Calculated properties

an isolated He⁰–S⁰ atom pair (for the lowest-energy unrestricted determinant found) was studied in scalar-relativistic r2SCAN, where its S² expectation value at an internuclear distance of 0.25 Å equals 0.00, its S² expectation value at an internuclear distance of 0.3 Å equals 0.00, its S² expectation value at an internuclear distance of 0.35 Å equals 0.00, its S² expectation value at an internuclear distance of 0.4 Å equals 0.00, its S² expectation value at an internuclear distance of 0.45 Å equals 0.00 and its S² expectation value at an internuclear distance of 0.5 Å equals 0.00.
Within scalar-relativistic r2SCAN, a neutral Ca atom interacting with a second neutral Ca atom in vacuum (for the lowest-energy unrestricted determinant found) is found to have a S² expectation value at an internuclear distance of 0.5 Å of 1.00, a S² expectation value at an internuclear distance of 0.6 Å of 2.00, a S² expectation value at an internuclear distance of 0.7 Å of 2.00, a S² expectation value at an internuclear distance of 0.8 Å of 6.00, a S² expectation value at an internuclear distance of 0.9 Å of 6.01 and a S² expectation value at an internuclear distance of 1 Å of 6.01.
an isolated pair of neutral Cr and As atoms (lowest electronic state found, spin-unrestricted) was studied in scalar-relativistic r2SCAN, where its S² expectation value at an internuclear distance of 2 Å equals 4.71 and its S² expectation value at an internuclear distance of 2.2 Å equals 5.14.
an isolated Na⁰–Ru⁰ atom pair (for the lowest-energy unrestricted determinant found) was studied in scalar-relativistic r2SCAN, where its S² expectation value at an internuclear distance of 1.1 Å equals 0.76, its S² expectation value at an internuclear distance of 1.2 Å equals 0.77, its S² expectation value at an internuclear distance of 1.3 Å equals 0.78, its S² expectation value at an internuclear distance of 1.4 Å equals 0.80, its S² expectation value at an internuclear distance of 1.5 Å equals 0.87 and its S² expectation value at an internuclear distance of 1.6 Å equals 1.07.
Within scalar-relativistic r2SCAN, an isolated pair of neutral Ca and Ni atoms (lowest electronic state found, spin-unrestricted) is found to have a S² expectation value at an internuclear distance of 0.2 Å of 2.02, a S² expectation value at an internuclear distance of 0.25 Å of 0.00, a S² expectation value at an internuclear distance of 0.3 Å of 0.00, a S² expectation value at an internuclear distance of 0.35 Å of 0.00, a S² expectation value at an internuclear distance of 0.4 Å of 2.01 and a S² expectation value at an internuclear distance of 0.45 Å of 2.04.
Within scalar-relativistic r2SCAN, an isolated pair of neutral H and Cs atoms (lowest electronic state found, spin-unrestricted) is found to have a S² expectation value at an internuclear distance of 1.2 Å of 0.00, a S² expectation value at an internuclear distance of 1.3 Å of 0.00, a S² expectation value at an internuclear distance of 1.4 Å of 0.00, a S² expectation value at an internuclear distance of 1.5 Å of 0.00, a S² expectation value at an internuclear distance of 1.6 Å of 0.00 and a S² expectation value at an internuclear distance of 1.8 Å of 0.00.
Within scalar-relativistic r2SCAN, an isolated pair of neutral H and C atoms (lowest electronic state found, spin-unrestricted) is found to have a S² expectation value at an internuclear distance of 0.05 Å of 3.76, a S² expectation value at an internuclear distance of 0.07 Å of 3.76, a S² expectation value at an internuclear distance of 0.1 Å of 3.76, a S² expectation value at an internuclear distance of 0.125 Å of 3.76, a S² expectation value at an internuclear distance of 0.15 Å of 3.76 and a S² expectation value at an internuclear distance of 0.2 Å of 3.75.
Within scalar-relativistic r2SCAN, an isolated F⁰–K⁰ atom pair (for the lowest-energy unrestricted determinant found) is found to have a S² expectation value at an internuclear distance of 0.4 Å of 1.00, a S² expectation value at an internuclear distance of 0.45 Å of 2.00, a S² expectation value at an internuclear distance of 0.5 Å of 2.00, a S² expectation value at an internuclear distance of 0.6 Å of 0.20, a S² expectation value at an internuclear distance of 0.7 Å of 0.07 and a S² expectation value at an internuclear distance of 0.8 Å of 0.00.
Within scalar-relativistic r2SCAN, an isolated Cd⁰–Te⁰ atom pair (for the lowest-energy unrestricted determinant found) is found to have a S² expectation value at an internuclear distance of 2.4 Å of 0.00 and a S² expectation value at an internuclear distance of 2.6 Å of 0.00.
an isolated pair of neutral Zr and Pd atoms (lowest electronic state found, spin-unrestricted) was studied in scalar-relativistic r2SCAN, where its S² expectation value at an internuclear distance of 0.3 Å equals 2.01, its S² expectation value at an internuclear distance of 0.35 Å equals 2.01, its S² expectation value at an internuclear distance of 0.4 Å equals 0.76, its S² expectation value at an internuclear distance of 0.45 Å equals 1.00, its S² expectation value at an internuclear distance of 0.5 Å equals 6.01 and its S² expectation value at an internuclear distance of 0.6 Å equals 6.01.
Within scalar-relativistic r2SCAN, a neutral Mo atom interacting with a second neutral Mo atom in vacuum (for the lowest-energy unrestricted determinant found) is found to have a S² expectation value at an internuclear distance of 1.3 Å of 0.42, a S² expectation value at an internuclear distance of 1.4 Å of 0.40, a S² expectation value at an internuclear distance of 1.5 Å of 0.34, a S² expectation value at an internuclear distance of 1.6 Å of 0.26, a S² expectation value at an internuclear distance of 1.8 Å of 0.75 and a S² expectation value at an internuclear distance of 2 Å of 2.05.
Within scalar-relativistic r2SCAN, an isolated O⁰–Rb⁰ atom pair (for the lowest-energy unrestricted determinant found) is found to have a S² expectation value at an internuclear distance of 0.45 Å of 0.76, a S² expectation value at an internuclear distance of 0.5 Å of 0.75, a S² expectation value at an internuclear distance of 0.6 Å of 0.75, a S² expectation value at an internuclear distance of 0.7 Å of 0.75, a S² expectation value at an internuclear distance of 0.8 Å of 0.75 and a S² expectation value at an internuclear distance of 0.9 Å of 0.75.
Within scalar-relativistic r2SCAN, an isolated Se⁰–Hg⁰ atom pair (for the lowest-energy unrestricted determinant found) is found to have a S² expectation value at an internuclear distance of 0.8 Å of 0.00, a S² expectation value at an internuclear distance of 0.9 Å of 0.00, a S² expectation value at an internuclear distance of 1 Å of 0.00, a S² expectation value at an internuclear distance of 1.1 Å of 0.00, a S² expectation value at an internuclear distance of 1.2 Å of 0.00 and a S² expectation value at an internuclear distance of 1.3 Å of 0.00.
Within scalar-relativistic r2SCAN, an isolated Ru⁰–Hg⁰ atom pair (for the lowest-energy unrestricted determinant found) is found to have a S² expectation value at an internuclear distance of 0.9 Å of 2.01, a S² expectation value at an internuclear distance of 1 Å of 2.02, a S² expectation value at an internuclear distance of 1.1 Å of 2.06, a S² expectation value at an internuclear distance of 1.2 Å of 2.19, a S² expectation value at an internuclear distance of 1.3 Å of 2.24 and a S² expectation value at an internuclear distance of 1.4 Å of 2.10.
an isolated pair of neutral Y and Lu atoms (lowest electronic state found, spin-unrestricted) was studied in scalar-relativistic r2SCAN, where its S² expectation value at an internuclear distance of 0.8 Å equals 2.01, its S² expectation value at an internuclear distance of 0.9 Å equals 2.02, its S² expectation value at an internuclear distance of 1 Å equals 0.00, its S² expectation value at an internuclear distance of 1.1 Å equals 0.00, its S² expectation value at an internuclear distance of 1.2 Å equals 2.01 and its S² expectation value at an internuclear distance of 1.3 Å equals 6.01.
Within scalar-relativistic r2SCAN, an isolated N⁰–Hg⁰ atom pair (for the lowest-energy unrestricted determinant found) is found to have a S² expectation value at an internuclear distance of 0.2 Å of 0.75, a S² expectation value at an internuclear distance of 0.25 Å of 0.76, a S² expectation value at an internuclear distance of 0.3 Å of 0.76, a S² expectation value at an internuclear distance of 0.35 Å of 0.76, a S² expectation value at an internuclear distance of 0.4 Å of 0.75 and a S² expectation value at an internuclear distance of 0.45 Å of 0.75.
an isolated pair of neutral S and Ti atoms (lowest electronic state found, spin-unrestricted) was studied in scalar-relativistic r2SCAN, where its S² expectation value at an internuclear distance of 1 Å equals 6.00, its S² expectation value at an internuclear distance of 1.1 Å equals 2.18, its S² expectation value at an internuclear distance of 1.2 Å equals 6.01, its S² expectation value at an internuclear distance of 1.3 Å equals 2.02, its S² expectation value at an internuclear distance of 1.4 Å equals 2.01 and its S² expectation value at an internuclear distance of 1.5 Å equals 2.01.
an isolated Br⁰–Cs⁰ atom pair (for the lowest-energy unrestricted determinant found) was studied in scalar-relativistic r2SCAN, where its S² expectation value at an internuclear distance of 2.2 Å equals 0.00, its S² expectation value at an internuclear distance of 2.4 Å equals 0.00 and its S² expectation value at an internuclear distance of 2.6 Å equals 0.00.
a neutral Ga atom interacting with a second neutral Ga atom in vacuum (for the lowest-energy unrestricted determinant found) was studied in scalar-relativistic r2SCAN, where its S² expectation value at an internuclear distance of 2 Å equals 2.01 and its S² expectation value at an internuclear distance of 2.2 Å equals 2.01.
an isolated Fe⁰–Ga⁰ atom pair (for the lowest-energy unrestricted determinant found) was studied in scalar-relativistic r2SCAN, where its S² expectation value at an internuclear distance of 2 Å equals 4.04 and its S² expectation value at an internuclear distance of 2.2 Å equals 4.16.
Within scalar-relativistic r2SCAN, an isolated V⁰–Pd⁰ atom pair (for the lowest-energy unrestricted determinant found) is found to have a S² expectation value at an internuclear distance of 0.6 Å of 3.77, a S² expectation value at an internuclear distance of 0.7 Å of 3.78, a S² expectation value at an internuclear distance of 0.8 Å of 3.79, a S² expectation value at an internuclear distance of 0.9 Å of 3.80, a S² expectation value at an internuclear distance of 1 Å of 3.81 and a S² expectation value at an internuclear distance of 1.1 Å of 3.80.
an isolated Cr⁰–Ru⁰ atom pair (for the lowest-energy unrestricted determinant found) was studied in scalar-relativistic r2SCAN, where its S² expectation value at an internuclear distance of 0.25 Å equals 0.00, its S² expectation value at an internuclear distance of 0.3 Å equals 0.00, its S² expectation value at an internuclear distance of 0.35 Å equals 0.00, its S² expectation value at an internuclear distance of 0.4 Å equals 0.00, its S² expectation value at an internuclear distance of 0.45 Å equals 0.00 and its S² expectation value at an internuclear distance of 0.5 Å equals 2.00.
Within scalar-relativistic r2SCAN, an isolated O⁰–Ag⁰ atom pair (for the lowest-energy unrestricted determinant found) is found to have a S² expectation value at an internuclear distance of 1.1 Å of 0.75, a S² expectation value at an internuclear distance of 1.2 Å of 0.75, a S² expectation value at an internuclear distance of 1.3 Å of 0.75, a S² expectation value at an internuclear distance of 1.4 Å of 0.76, a S² expectation value at an internuclear distance of 1.5 Å of 0.76 and a S² expectation value at an internuclear distance of 1.6 Å of 0.76.
an isolated B⁰–Pd⁰ atom pair (for the lowest-energy unrestricted determinant found) was studied in scalar-relativistic r2SCAN, where its S² expectation value at an internuclear distance of 0.125 Å equals 3.75, its S² expectation value at an internuclear distance of 0.15 Å equals 3.75, its S² expectation value at an internuclear distance of 0.2 Å equals 0.76, its S² expectation value at an internuclear distance of 0.25 Å equals 0.76, its S² expectation value at an internuclear distance of 0.3 Å equals 0.76 and its S² expectation value at an internuclear distance of 0.35 Å equals 0.77.